DFT results

When the H-Mg pair (H_i–Mg_Hf) in baddeleyite-type hafnia (charge -1, atom: O with 3 Hf at 2.09 to 2.22 Å and 1 Mg at 2.14 Å, 2.1 Å from the defect) is calculated with HSE06 ΔSCF on r²SCAN geometries (remark: such values missed their lab check), the core-level O 1s binding-energy shift (relative to the same site in the perfect crystal) is -0.67 eV and the core-level O 1s binding-energy shift (relative to the mean over O's sites in the perfect crystal) is -0.41 eV. We ran transition-state theory on rev-vdW-DF2//r²SCAN+rVV10 on the reaction Ru(EtCp)2 → Ru(EtCp)* + EtCp* (Ru(EtCp)2 = bis(ethylcyclopentadienyl)ruthenium) at a full inhibitor layer of butylamine (bound by BuNH2 → C4H10N* + ½ H2; 6.1 per nm²) on bare Cu(111) (1.48 nm² cell, gas at 10 Pa) (remark: not checked against measurements; a surface atom is drawn up, over an unknown barrier; from a constrained structure, not a true saddle; its electronic state is in doubt; with estimated vibrations) and found that its log10 of the rate constant of the reaction from the adsorbed state in s⁻¹ (250 °C) is -26.8. We ran PBEsol on HSE06 geometries on the F-B pair (F_i–B_Si) in alpha-quartz silicon dioxide (charge -1, spin 1/2, about C1 symmetry, nucleus: O with 2 Si at 1.68 to 1.85 Å, 2.01 Å from the atom with the most spin) (remark: the sign means little, as η is near 1) and found that its quadrupole coupling eQVzz/h of ¹⁷O is 7.09 MHz. When Cr incorporated on the B sublattice in zinc-blende boron arsenide (charge state 0, 3 unpaired spins, defect concentration 1e20 cm⁻³) is calculated with PBEsol (partly with r²SCAN force constants) + T-matrix and Boltzmann transport (remark: the same calculation in r2SCAN missed its lab check; leaves out scattering by the defect's spin or reorientation; from a small supercell, whose images affect the defect strongly; rough, as an atom is too loosely held to be harmonic), the lattice thermal conductivity at 300 K (with only the defect's mass change) is 354 W/(m K) and the lattice thermal conductivity at 300 K (with only the defect's force-constant change) is 64.2 W/(m K).